GaSb (110) surface, otherwise clean, reaction C2H5* → H* + C2H4(g) (β-hydride elimination; the group's β H atom goes to a surface Sb atom that is three or more bonds from its site) at two bonded surface atoms (Ga-C2H5 and bare Sb), 1.58 nm² supercell by rev-vdW-DF2//r2SCAN+rVV10 (remark: not checked against measurements; the path ends above the lowest product, and the step's own rise may be far lower) => Ea,overall incl. desorption (largest energy increase from any state to a later one) 1.94 eV
outward diffusion of O at the Si-terminated PtSi(011) surface, axes b < a < c, 1.3 O atoms/nm², from its most stable site 2.37 to 4.73 Å deep to that up to 2.37 Å deep by r2SCAN+rVV10 on rescaled rev-vdW-DF2 geometries (remark: not checked against measurements) => overall barrier height excluding zero-point energy 0.82 eV
inward diffusion of N at the Si-terminated C49-TiSi2(021) surface, axes a < c < b, 1.2 N atoms/nm², from its most stable site on the surface to that up to 2.37 Å deep by r2SCAN+rVV10 on rescaled rev-vdW-DF2 geometries (remark: not checked against measurements; the real surface would probably be partly covered by its own adatoms) => overall barrier height excluding zero-point energy 2.61 eV
a-SiO₂ (4.1 OH/nm²), etch step (*O)SiF3 + HF(g) + MeOH(g) → *OH + CH3OH(g) + SiF4(g) (HF breaking the last Si-O back bond, with MeOH as the proton's relay; once the site has reacted with 2 HF), Si site with initial Si-F bond lengths of 1.56, 1.57 and 1.57 Å and Si-O of 1.60 Å, cleavage of the 1.60 Å bond, 1.45 nm² surface cell by HSE06-D3(BJ)//r2SCAN+rVV10 (remark: r2SCAN+rVV10 missed its lab check on barriers; a better way to the gas may need less; a higher saddle may lie on the way; a lower path may exist; one patch of a glass that a learned potential made; one site of one small amorphous model; the saddle covers only a later part of the step; the surface is metastable, as it has a lower form) => effective activation energy Ea,eff (largest rise from any state to any subsequent state, desorption included) 1.41 eV
outward diffusion of C at the Al-terminated θ-CuAl2(001) surface, 1.4 C atoms/nm², from its most stable site 2.15 to 5 Å deep to that up to 2.15 Å deep by r2SCAN+rVV10 on rescaled rev-vdW-DF2 geometries (remark: not checked against measurements) => overall barrier height excluding zero-point energy 0.67 eV
a-Ta₂O₅ with 4.7 OH/nm², reaction O-H* + Zr(NEtMe)4 → O-Zr(NEtMe)3* + HNEtMe (first ligand exchange), 1.27 nm² supercell by ωB97M-V//r2SCAN+rVV10 (remark: r2SCAN+rVV10 missed its lab check on barriers; no saddle was found; one patch of a glass that a learned potential made; the path ends above the lowest product, and the step's own rise may be far lower) => Ea,overall incl. desorption (largest energy increase from any state to a later one) 1.16 eV
exposed (100) plane of delta-phase ZnCl₂, ligand transfer Cl* + Hacac → acac* + HCl, which hands acac to a top Zn atom (originally bonded to 4 Cl), 1.82 nm² supercell by rev-vdW-DF2//r2SCAN+rVV10 (remark: r2SCAN+rVV10 missed its lab check on barriers; a lower path may exist; the product has a lower form) => Ea,overall (largest rise from any state to a later one, incl. desorption) 1.52 eV
B penetration into hexagonal MoSi₂ through its Si-terminated (101̄1) surface, B at 1.4 at./nm², from its strongest binding site on the surface to its strongest within 2.15 Å below it by rev-vdW-DF2 (remark: not checked against measurements) => overall barrier height excluding zero-point energy 1.19 eV, shift in activation energy due to zero-point vibrations -0.04 eV, attempt frequency at 300 °C 8.9e+12 s⁻¹